La3RuPt2In3 [P-62m] / LDA / mean atomic volume 22.4 Å³/atom
AgCuBeGeS4 [I-4] / HSE / calculated smallest direct gap 2.63 eV
GdMg11Si12O36 [Pmm2, no. 25] / r²SCAN / mean atomic volume 8.4 Å³/atom
Cu2GeTeS2 [Imm2, no. 44] / HSE / calculated bandgap 1.08 eV
SrMgZn2(NH2)3F5 [P1] / r²SCAN / self-trapping energy for holes 1.76 eV / STH level depth 3.58 eV
ZnGe4(AsO4)6 [R-3] / r2SCAN+rVV10 / calculated density 4.65 g/cc / formation energy ΔEcp relative to the most competing phases 45 meV atom⁻¹ / cohesive energy (E_coh) 4.49 eV per atom
PbPdO2 (lead palladium oxide) [Imma, no. 74] / r2SCAN+rVV10 / modulus of rigidity 20 GPa / modulus of elasticity in tension 56 GPa
Hf3O3N2 [Cmcm] / HSE / calculated bandgap 4.58 eV
ordered Ba0.75Sr0.25Al2 [R3m, no. 160] / r²SCAN / calculated density 3.94 g/cc / formation energy ΔEcp relative to the most competing phases 55 meV atom⁻¹ / cohesive energy (E_coh) 3.30 eV per atom / N(EF) 0.49 per eV per atom
RbHf7Zr2N10 [R-3m, no. 166] / r²SCAN / ΔHf -1.81 eV per atom
NaLa3GeSe3 [I4132] / r²SCAN / mean atomic volume 29.4 Å³/atom
ZnIn8Al6SiP16 [P-4, no. 81] / the study of doping limits (r2SCAN+rVV10, against HSE06's band edges) / EF − EV at the p-type doping limit 0.85 eV / n-type doping limit (E_CBM − EF) 0.74 eV / min(n-type doping limit below CBM, p-type doping limit above VBM) 0.74 eV
Ca6Bi2S9 [P-3m1] / r2SCAN+rVV10 / net magnetic moment μ 0.00 μB per atom
Ag2CdSiSe2S2 [C2] / HISS / calculated HISS band gap 2.18 eV / offset of the lowest direct gap above the band gap calculated with HISS 0.12 eV
CuTaWO6 [P-421m, no. 113], (001) slab, on: cation / r2SCAN+U / adsorption energy E_ads of H2O on a surface metal or metalloid cation -0.53 eV / adsorption energy E_ads of NH3 on a surface metal or metalloid cation -0.84 eV / ΔΔE_ads(H2O − NH3) at a metal/metalloid ion site 0.31 eV
β-sodium aluminate / HSE / calculated bandgap 5.68 eV
PtBiSb [P213], (100) surface / RPBE / DFT-RPBE adsorption energy E_ads of H 0.13 eV
La4O4N [R-3m, no. 166] / r2SCAN+rVV10 / mean atomic volume 17.0 Å³/atom
MgB2C2 [Pbcm, no. 57] / r²SCAN / calculated density 2.46 g/cc / formation energy ΔEcp relative to the most competing phases 22 meV atom⁻¹ / cohesive energy (E_coh) 6.06 eV per atom
LaIrO3 [Pnma, no. 62], (201) slab / r2SCAN+rVV10 (remark: about 1.0 eV more on a face of like energy) / semi-local DFT ionization potential (IP) 3.43 eV / electron affinity at the semilocal level 2.32 eV
WTeSe [P63mc] / HSE / calculated smallest direct gap 1.71 eV
MnTaN2 [Cmcm, no. 63] / r2SCAN+rVV10 / largest local moment 3.33 μ_B / saturation magnetization 0.00 T / absolute spin polarisation at the Fermi level 0.00 % / energy change from FM to the most stable non-FM ordering -9 meV per magnetic atom
Rb5Ti12N18 [P2/m, no. 10] / r²SCAN (remark: with most of the surface rearranged) / fraction of the Wulff shape covered by the predominant {hkl} family 36 % / Wulff shape sphericity Ψ 0.83
LiSn2O3(OH)3 [Pnma, no. 62], (010) slab / r2SCAN+rVV10 / VBM depth below vacuum 7.76 eV